Simulation summary

Formula, Symmetry, Case, Method, Remark, Specific surface energy [J/m^2]
tetragonal SnS2 (tin(IV) sulfide), "I-42d, No. 122", "(110) slab, 10.1 Å thick layer", PBEsol, -, 0.59
tetragonal Zr4AuGe (101) surface, "P4/mcc, No. 124", 8.4 Å thick layer, LDA, doubtful: it includes the strain energy of another functional's geometry, 1.89
monoclinic Pb3Sn2Se2Te3 (100) surface, "C2/m, No. 12", 12.8 Å thick layer, r²SCAN, -, 0.34
tetragonal Y3Cu (110) surface, "P4/mmm, No. 123", 7.3 Å thick layer, PBEsol, -, 1.06
tetragonal CaCu2Zn2 (100) surface, "I4/mmm, No. 139", 6.2 Å thick layer, PBEsol, -, 1.04
cubic ZrRhCuIn (110) surface, "F-43m, No. 216", 9.1 Å thick layer, r2SCAN+D3(BJ), -, 1.90
hexagonal Pt3In (0001) surface, "P63/mmc, No. 194", 4.6 Å thick layer, LDA, doubtful: it includes the strain energy of another functional's geometry, 1.68
tetragonal NiCu4 (101) surface, "I4/mmm, No. 139", 9.9 Å thick layer, PET-OMat-S (machine-learned potential), -, 1.86
tetragonal Sc5PdGa4 (110) surface, "P4/mmm, No. 123", 9.4 Å thick layer, HSE06, doubtful: it includes the strain energy of another functional's geometry, 1.28
orthorhombic YAu (100) surface, "Cmcm, No. 63", 11.1 Å thick layer, PET-OMat-S (machine-learned potential), -, 1.00
tetragonal Hf4VGa3 (100) surface, "I4/mcm, No. 140", 10.4 Å thick layer, SevenNet-0 (machine-learned potential), -, 1.80
monoclinic Pd3Au4Cu (010) surface, "C2/m, No. 12", 8.0 Å thick layer, HSE06, doubtful: it includes the strain energy of another functional's geometry, 1.22